Computed values

Calculations on ZnTe (F-43m) with Na on 6.25% of the Zn sites (1.1×10²¹ cm⁻³) (periodic array of neutral dopants, at the undoped r2SCAN+rVV10 lattice, no spin-orbit coupling) with TASK on r²SCAN geometries (remark: not checked against measurements) yield a valence band maximum minus Fermi energy for the pristine crystal with an equal number of holes in the rigid-band picture of 0.258 eV and a Fermi-level DOS of the undoped crystal in the rigid-band approximation (RBA) at the same hole density p of 6.8e+21 per eV per cm³. With LAK on r²SCAN geometries, we obtain for ZnSe (F-43m) at a substitutional P doping level of 3.4×10²⁰ cm⁻³ (Se-site dopant fraction x = 1.56%) (periodic neutral impurities, r2SCAN lattice of the undoped host, spin-orbit coupling neglected) (remark: not checked against measurements) a VBM position above E_F in the charged, jellium-compensated undoped cell with the same hole count of 0.089 eV. Calculations on CdTe (F-43m) at a substitutional As doping level of 9.0×10²⁰ cm⁻³ (Te-site dopant fraction x = 6.25%) (periodic doping, neutral charge state, lattice vectors held at pristine r2SCAN+rVV10 values, SOC off) with r2SCAN (remark: not checked against measurements) yield a valence band maximum minus Fermi energy for the pristine crystal with an equal number of holes in the rigid-band picture of 0.198 eV and a Fermi-level DOS of the undoped crystal in the rigid-band approximation (RBA) at the same hole density p of 7.1e+21 per eV per cm³. With r2SCAN, we obtain for InSb (F-43m) at a substitutional Hg doping level of 4.5×10²⁰ cm⁻³ (In-site dopant fraction x = 3.12%) (periodic doping, neutral charge state, lattice vectors held at pristine r2SCAN+rVV10 values, SOC off) (remark: not checked against measurements) a VBM position above E_F of 0.194 eV and a depth of the Fermi level below the CBM of 0.249 eV. With HSE06 on r²SCAN+rVV10 geometries, we obtain for γ-InSe (R3m) with As on 3.12% of the Se sites (5.3×10²⁰ cm⁻³) (bulk layered crystal, periodic array of neutral dopants, site beside 3 In (in its layer's lower half, along z), at the undoped r2SCAN+rVV10 lattice, site symmetry 3m, no spin-orbit coupling) (remark: not checked against measurements; another form is close in energy, and other methods may prefer it) a valence band maximum minus Fermi energy for the pristine crystal with an equal number of holes in the rigid-band picture of 0.320 eV and a Fermi-level DOS of the undoped crystal in the rigid-band approximation (RBA) at the same hole density p of 2.8e+21 per eV per cm³. With TASK on r²SCAN geometries, we obtain for AlSb (F-43m) at a substitutional Cd doping level of 2.7×10²⁰ cm⁻³ (Al-site dopant fraction x = 1.56%) (periodic doping, neutral charge state, lattice vectors held at pristine r2SCAN+rVV10 values, SOC off) (remark: not checked against measurements) a VBM position above E_F of 0.107 eV and a depth of the Fermi level below the CBM of 2.126 eV. With LAK on r²SCAN geometries, we obtain for InAlP2 in the P-4m2 structure with 6.25% substitution of Al by Mg (6.8×10²⁰ cm⁻³) (ordered alloy, periodically repeated neutral dopants, lattice constants fixed at the undoped r2SCAN values, no SOC) (remark: not checked against measurements) a VBM position above E_F of 0.184 eV and a depth of the Fermi level below the CBM of 2.510 eV. Calculations on γ-InSe:Cd (R3m) with 2% of In replaced by Cd (3.4 × 10^20 cm^-3) (bulk layered host, neutral dopants in periodic supercell geometry at the site neighboring 3 Se and 1 In (top half of the layer in z), lattice held at undoped r2SCAN+rVV10 values, site sym. 3m, w/o SOC) with r²SCAN on r²SCAN+rVV10 geometries (remark: not checked against measurements; another form is close in energy, and other methods may prefer it) yield a valence band maximum minus Fermi energy for the pristine crystal with an equal number of holes in the rigid-band picture of 0.239 eV and a Fermi-level DOS of the undoped crystal in the rigid-band approximation (RBA) at the same hole density p of 2.4e+21 per eV per cm³. Calculations on BAs (F-43m) with Ge on 1.56% of the As sites (5.7×10²⁰ cm⁻³) (periodic array of neutral dopants, at the undoped r2SCAN lattice, no spin-orbit coupling) with HSE06 on r²SCAN geometries (remark: not checked against measurements) yield a valence band maximum minus Fermi energy for the pristine crystal with an equal number of holes in the rigid-band picture of 0.248 eV and a Fermi-level DOS of the undoped crystal in the rigid-band approximation (RBA) at the same hole density p of 3.6e+21 per eV per cm³. With LAK on r²SCAN geometries, we obtain for Cd-substituted GaSb (F-43m, Ga-site dopant fraction 6.25%, dopant concentration 1.1×10²¹ cm⁻³) (periodic doping, neutral charge state, lattice vectors held at pristine r2SCAN+rVV10 values, SOC off) (remark: not checked against measurements) a valence band maximum minus Fermi energy for the pristine crystal with an equal number of holes in the rigid-band picture of 0.388 eV and a Fermi-level DOS of the undoped crystal in the rigid-band approximation (RBA) at the same hole density p of 4.7e+21 per eV per cm³. Calculations on CdTe (F-43m) with Li on 1.56% of the Cd sites (2.3×10²⁰ cm⁻³) (periodic array of neutral dopants, at the undoped r2SCAN+rVV10 lattice, no spin-orbit coupling) with LAK on r²SCAN geometries (remark: not checked against measurements) yield a VBM position above E_F of 0.078 eV and a depth of the Fermi level below the CBM of 1.510 eV. With r2SCAN, we obtain for CdTe (F-43m) at a substitutional N doping level of 2.3×10²⁰ cm⁻³ (Te-site dopant fraction x = 1.56%) (periodic doping, neutral charge state, lattice vectors held at pristine r2SCAN+rVV10 values, SOC off) (remark: not checked against measurements) a VBM position above E_F in the charged, jellium-compensated undoped cell with the same hole count of 0.081 eV. Calculations on GaAlAs2 in the P-4m2 structure with 12.5% Be occupancy of the Ga sublattice (1.4×10²¹ cm⁻³) (ordered alloy, periodically repeated neutral dopants, lattice constants fixed at the undoped r2SCAN values, no SOC) with TASK on r²SCAN geometries (remark: not checked against measurements) yield a VBM position above E_F of 0.285 eV and a depth of the Fermi level below the CBM of 2.351 eV.